We ran r2SCAN on LaAu₂Ge [P6₃/mmc, hexagonal] and found that its Au NQCC (absolute value) is 40.4 MHz and its position of the highest-frequency peak in the gold NQR spectrum is 20.2 MHz. When Rb2ScNpS4 [P2/m] is calculated with HSE06, the computed band gap Eg is 1.26 eV. We ran r2SCAN + spin-orbit coupling on Fe3Au2 [I4/mmm] and found that its m_orb(Au) for M ∥ b is 0.036 Bohr magnetons. When TlGeVI₆ [P312, trigonal] is calculated with r2SCAN + spin-orbit coupling, the local orbital moment on I for spin quantisation along the c axis is 0.019 Bohr magnetons and the m_orb(I) for M ∥ b is 0.018 Bohr magnetons. We ran r2SCAN on La₃Au₂Sn₄ [C2/m, monoclinic] and found that its principal component of the electric field gradient at the gold site is 21.5 ×10²¹ V/m², its Au-site field-gradient asymmetry parameter is 0.30, its Au NQCC (absolute value) is 284 MHz and its position of the highest-frequency peak in the gold NQR spectrum is 144 MHz. When a copper-on-indium antisite (Cu_In) in CuHg₂InS₄ [Pmn2₁, orthorhombic] is calculated with HSE06 (remark: further charges may be stable), the (-2/-1) defect level above the top of the valence band is 0.67 eV and the (-2/-1) defect level below the bottom of the conduction band is 0.05 eV. When MnSc₇Cl₁₂ [R3̄, rhombohedral] is calculated with HSE06, the maximum magnitude of the atomic-sphere moment μ(Mn) is 0.80 Bohr magnetons and the maximum magnitude of the atomic-sphere moment μ(Sc) is 0.25 Bohr magnetons. We ran r2SCAN+rVV10 on NdAuSb₂ [P4/nmm, tetragonal] and found that its principal component of the electric field gradient at the gold site is -2.02 ×10²¹ V/m², its Au-site field-gradient asymmetry parameter is 0.00, its Au NQCC (absolute value) is 26.8 MHz and its position of the highest-frequency peak in the gold NQR spectrum is 13.4 MHz. When PdAuGe₂ [P3̄m1, trigonal] is calculated with r2SCAN, the principal component of the electric field gradient at the gold site is -14.8 ×10²¹ V/m² and the Au-site field-gradient asymmetry parameter is 0.00. When Cs2MoI4Cl2 [P-1] is calculated with r2SCAN+U+rVV10 shifted to the HSE06 gap, the threshold energy for direct absorption of 10 per micrometer is 0.69 eV. We ran r2SCAN on Li₂CeYSe₄ [P2/m, monoclinic] and found that its ⟨q_Bader⟩(Li) is 0.91 e, its ⟨q_Bader⟩(Ce) is 1.79 e, its ⟨q_Bader⟩(Y) is 1.97 e and its ⟨q_Bader⟩(Se) is -1.39 e. We ran HSE06 + spin-orbit coupling on CuIn2PSe2 [I-4m2] and found that its intrinsic conductivity per unit relaxation time (σ/τ) at T = 600 K is 0.0023 ×10¹⁸ per Ω m s and its intrinsic conductivity per unit relaxation time (σ/τ) at T = 900 K is 0.053 ×10¹⁸ per Ω m s. When a barium-on-magnesium antisite (Ba_Mg) in BaMg₃(CO₃)₄ [R32, rhombohedral] (under the most favorable growth conditions for the defect) is calculated with r2SCAN with HSE06 band edges (remark: further charges may be stable), the midgap formation energy is 2.03 eV. When a vanadium-on-yttrium substitution in YBi(PO₄)₂ [I4̄m2, tetragonal] (under the most favorable growth conditions for the defect) is calculated with r2SCAN with HSE06 band edges (remark: further charges may be stable), the formation energy at the VBM for charge state +2 is 0.11 eV, the formation energy at the VBM for charge state +1 is 0.26 eV, the formation energy at the VBM for charge state 0 is 1.54 eV, the formation energy at the VBM for charge state -1 is 4.52 eV, the formation energy at the VBM for charge state -2 is 10.37 eV and the formation energy at the VBM for charge state -3 is 15.69 eV. When KNiIrF₆ [Imma, orthorhombic] is calculated with r2SCAN+U, the principal component of the electric field gradient at the iridium site is 9.54 ×10²¹ V/m², the Ir-site field-gradient asymmetry parameter is 0.29, the Ir NQCC (absolute value) is 188 MHz and the position of the highest-frequency peak in the iridium NQR spectrum is 95.5 MHz. We ran r2SCAN on the 193Ir Mössbauer spectrum of CaYIr [C2/m, monoclinic] and found that its Ir quadrupole splitting is 2.33 mm/s, its principal component of the electric field gradient at the iridium site is 14.3 ×10²¹ V/m² and its Ir-site field-gradient asymmetry parameter is 0.56. When Ca(SCN)2 [C2/c] (at 300 K) is calculated with r2SCAN, the upper cut-off frequency enclosing 50% of the integrated spectral thermal conductivity κ(ω) for 100 nm grains is 67 cm⁻¹. When LaY₂MgCo [P4/mmm, tetragonal] is calculated with r2SCAN + spin-orbit coupling, the MCA constant is -0.076 MJ/m³ and the magnetocrystalline anisotropy energy is -0.070 meV per magnetic atom. When HfNiPt6 [P4/mmm] is calculated with r2SCAN + spin-orbit coupling, the MCA constant is -0.95 MJ/m³ and the magnetocrystalline anisotropy energy is -0.73 meV per magnetic atom. We ran r2SCAN on La₅Zn₂Ga [I4/mcm, tetragonal] and found that its Ga-site field-gradient asymmetry parameter is 0.00. When electrons in SrIrIn₄ [Pmma, orthorhombic] is calculated with r2SCAN + spin-orbit coupling (remark: The undoped crystal's own electrons and holes change the coefficient by 10 μV/K or more up to 10²¹ per cm³ at 300 K, up to 10²¹ at 600 K and up to 10²¹ at 900 K, and the second set's often at heavier doping and lower temperature too. Those values, of which some even have their sign reversed, hang on the overlap, and on giving electrons and holes the same relaxation time), the thermopower S with 1e+18 carriers/cm³ at 600 K is 5 μV/K, the thermopower S with 1e+19 carriers/cm³ at 600 K is 5 μV/K and the thermopower S with 1e+20 carriers/cm³ at 600 K is 5 μV/K. We ran r2SCAN + spin-orbit coupling on ZrVSi [P4/nmm, tetragonal] and found that its local orbital moment on V for spin quantisation along the c axis is -0.010 Bohr magnetons and its mL(V) with spins along the a direction is -0.010 Bohr magnetons. When Y₂Co(SO₄)₂(TeO₃)₂ [P1̄, triclinic] (for T = 300 K) is calculated with r2SCAN+U, the κL,a is 2.7 W/m-K, the κL along b is 1.9 W/m-K and the lattice thermal conductivity along [001] is 1.9 W/m-K. We ran r2SCAN with HSE06 band edges on a chlorine-on-oxygen substitution (Cl_O) in lithium scandate (LiScO₂) [I4₁/amd, tetragonal] (under the most favorable growth conditions for the defect) (remark: further charges may be stable) and found that its midgap formation energy is 0.47 eV.